Simulation summary

r2SCAN predicts that orthorhombic Al3BP3As in #25 ((001) in-plane biaxial strain of +1%) has a distance from boron to the furthest atom in its first coordination sphere of 2.166 Å and an out-of-plane strain ε⊥ for the (001) orientation of -0.793 %.

HSE12s predicts that VWAgPt in Pmmm has a lowest optical phonon frequency at Γ (imaginary shown as negative) of 57.96 1/cm.